Simulation summary

Calculations on a freestanding ($\bar{1}$11)-oriented monoclinic ZrO$_{2}$ (P21/c) thin film with a thickness of 6 cation layers (with 2 H2O taken up on each face, doped with 1 Ge for Zr per 44 Å² cell, dopants in the outermost cation layer) with r2SCAN on r2SCAN+rVV10 geometries (remark: not checked against measurements; sensitive to the arrangement of H) yield a change in the vacuum level difference across the slab relative to the undoped slab (surface closer to the dopants minus surface farther away) of -0.42 eV.
Calculations on a freestanding (010)-oriented HfO$_{2}$ thin film 6 cation layers thick, cut from the ferroelectric orthorhombic Pca2_1 phase (2×1 surface supercell, polar axis c, bare, 1 Si on the Hf sublattice per 53 Å² cell, dopants in the middle layers) with r2SCAN on r2SCAN+rVV10 geometries (remark: not checked against measurements; its sign can depend on which middle layer the dopants took) yield a doping-induced change in the vacuum-level step (face with the higher undoped vacuum level minus face with the lower) of 0.06 eV.
With r2SCAN+rVV10, we obtain for a freestanding (0001)-oriented film of wurtzite ZnO (P63mc, 7 cation layers thick) (2×2 cell, with 2 × (OH⁻ added on the positive face and H⁺ added on the negative face), doped with 1 Ga for Zn and 1 N for O per 36 Å² cell, dopants in the middle layers) (remark: not checked against measurements; sensitive to the arrangement of H; its sign can depend on which middle layer the dopants took) a dopant-induced shift in the vacuum-level step ΔE$_{vac}$ (P+ surface minus P− surface) of -0.23 eV.
Calculations on a freestanding (001)-oriented ZrO$_{2}$ thin film 6 cation layers thick, cut from the ferroelectric orthorhombic Pca2_1 phase (polar axis c, each 1 by 2 cell of 53 Å² takes up 2 OH⁻ on the positive face and as many H⁺ on the negative, and has 1 O vacancy plus mid-film doping with 2 Gd for Zr) with r2SCAN on r2SCAN+rVV10 geometries (remark: not checked against measurements; the doped film is only metastable; includes a rearrangement of a face; sensitive to the arrangement of H; its sign can depend on which middle layer the dopants took) yield a dopant-induced shift in the vacuum-level step ΔE$_{vac}$ (P+ surface minus P− surface) of -1.40 eV.
Calculations on a freestanding (100)-oriented Hf$_{0.5}$Zr$_{0.5}$O$_{2}$ thin film 6 cation layers thick, cut from the ferroelectric orthorhombic Pca2_1 phase (polarization along c, Hf and Zr in alternating planes, 1×2 cell, clean surfaces, 2 Nd substituting for Hf and 1 O vacancy per 51 Å² cell, dopants in the central layers) with PBEsol on r2SCAN+rVV10 geometries (remark: not checked against measurements; the doped film is only metastable; its sign can depend on which middle layer the dopants took) yield a doping-induced change in the vacuum-level step (face with the higher undoped vacuum level minus face with the lower) of -0.47 eV.
With PBEsol on r2SCAN+rVV10 geometries, we obtain for a freestanding (101)-oriented tetragonal ZrO$_{2}$ (P42/nmc) thin film with a thickness of 6 cation layers (indexed on a 3.6 × 3.6 × 5.2 Å cell, with 2 H2O taken up on each face, doped with 2 Y for Zr and 1 O vacancy per 45 Å² cell, dopants in the second cation layer) (remark: not checked against measurements; includes a lasting rearrangement of the host; sensitive to the arrangement of H) a change in the vacuum level difference across the slab relative to the undoped slab (surface closer to the dopants minus surface farther away) of -0.65 eV.
Calculations on a freestanding ($\bar{1}$11)-oriented monoclinic HfO$_{2}$ (P21/c) thin film with a thickness of 6 cation layers (both faces carrying 2 H$_{2}$O each, Gd-doped (2 Gd for Hf, 1 V_O) per 44 Å² cell, dopants in the outermost cation plane) with PBEsol on r2SCAN+rVV10 geometries (remark: not checked against measurements; sensitive to the arrangement of H) yield a change in the vacuum level difference across the slab relative to the undoped slab (surface closer to the dopants minus surface farther away) of -1.43 eV.
With LDA on r2SCAN+rVV10 geometries, we obtain for a freestanding (001)-oriented ZrO$_{2}$ thin film 6 cation layers thick, cut from the ferroelectric orthorhombic Pca2_1 phase (polar c axis, 1×2 cell, 2 OH⁻ on the P+ face and 2 H⁺ on the P− face, 2 La_Zr + 1 V_O per 53 Å² cell, La in the outermost cation layer of the P− face) (remark: not checked against measurements; sensitive to the arrangement of H) a dopant-induced shift in the vacuum-level step ΔE$_{vac}$ (P+ surface minus P− surface) of 0.44 eV.
Calculations on a freestanding (111)-oriented Hf$_{0.5}$Zr$_{0.5}$O$_{2}$ thin film 6 cation layers thick, cut from the ferroelectric orthorhombic Pca2_1 phase (polar axis c, Hf and Zr in alternate planes, 1×2 cell, with 2 × (OH⁻ added on the positive face and H⁺ added on the negative face), doped with 1 Si for Hf per 91 Å² cell, dopants in the outermost cation layer at the polarization's positive face) with r2SCAN on r2SCAN+rVV10 geometries (remark: not checked against measurements; includes a lasting rearrangement of the host; sensitive to the arrangement of H) yield a dopant-induced shift in the vacuum-level step ΔE$_{vac}$ (P+ surface minus P− surface) of -0.08 eV.
With PBEsol on r2SCAN+rVV10 geometries, we obtain for a freestanding (111)-oriented Hf$_{0.5}$Zr$_{0.5}$O$_{2}$ thin film 6 cation layers thick, cut from the ferroelectric orthorhombic Pca2_1 phase (P along c, Hf/Zr alternating planes, 1×2, +P face capped with 2 OH⁻ and −P face with 2 H⁺, 2×Y_Hf and 1×V_O per 91 Å² cell, dopants in the topmost cation layer at the OH⁻-capped +P face) (remark: not checked against measurements; includes a lasting rearrangement of the host; sensitive to the arrangement of H) a dopant-induced shift in the vacuum-level step ΔE$_{vac}$ (P+ surface minus P− surface) of -0.23 eV.
Calculations on a free-standing (111) film of 6 cation layers cut from polar orthorhombic (Pca21) ZrO2 (polar axis c, 1×2 cell, with 2 × (OH⁻ added on the positive face and H⁺ added on the negative face), doped with 1 Si for Zr per 92 Å² cell, dopants in the outermost cation layer at the polarization's negative face) with r2SCAN+rVV10 (remark: not checked against measurements; sensitive to the arrangement of H) yield a dopant-induced shift in the vacuum-level step ΔE$_{vac}$ (P+ surface minus P− surface) of -0.28 eV.